The (010) surface of Na3Sr2CaSb2Bi (Amm2) (7.0 Å film) was studied in vdW-DF2, where its E_vac − E_VBM equals 3.32 eV.
Within r2SCAN+D4, GaAlP2 (001) (P21/m) (film 19.3 angstroms in thickness) is found to have an E_vac − E_VBM of 4.95 eV.
Within HISS, K2PdS2 (100) (Pbam) (film 10.2 angstroms in thickness) is found to have an E_vac − E_VBM of 4.70 eV.
The (11-20) surface of BeHgZn2S4 (R3m) (9.4 Å film) was studied in HSE03, where its E_vac − E_VBM equals 6.28 eV.
The (11-20) surface of Al4NP3 (R3m) (3.7 Å film) was studied in optB88-vdW, where its E_vac − E_VBM equals 6.05 eV.
Within AM05, InI2 (001) (Pnna) (film 5.5 angstroms in thickness) is found to have an E_vac − E_VBM of 6.01 eV.
Fe5O8 (110) (C2/m) (film 4.8 angstroms in thickness) was studied in DFT-r2SCAN, where its E_vac − E_VBM equals 5.73 eV.
Within DFT-r2SCAN, RhAsTe (001) (P213) (film 12.3 angstroms in thickness) is found to have an E_vac − E_VBM of 4.93 eV.
Within DFT-HSE06, ZrPbO4 (110) (I41md) (film 7.4 angstroms in thickness) is found to have an E_vac − E_VBM of 8.54 eV.
The (010) surface of InGaAlP3 (Cc) (17.8 Å film) was studied in DFT-r2SCAN, where its E_vac − E_VBM equals 5.55 eV.
A sheet of ZrSnSSe3 (Pm) (1 layer) was studied in MS0 (remark: doubtful), where its E_vac − E_VBM equals 6.19 eV.
Within DFT (LDA), Cs2InBiI6 (10-10) (R-3) (film 5.1 angstroms in thickness) is found to have an E_vac − E_VBM of 5.39 eV.
A free-standing 2D crystal of CaZnAsCl (R-3m) (1L nanosheet) was studied in optB86b-vdW, where its E_vac − E_VBM equals 4.98 eV.
Ga3PAs2 (010) (Cmc21) (film 10.2 angstroms in thickness) was studied in DFT-HSE06, where its E_vac − E_VBM equals 5.32 eV.
SrAgVTe3 (010) (P21/m) (film 8.4 angstroms in thickness) was studied in DFT-HSE06, where its E_vac − E_VBM equals 4.74 eV.
Within DFT-HSE06, La2WN4 (001) (Fddd) (film 6.6 angstroms in thickness) is found to have an E_vac − E_VBM of 5.48 eV.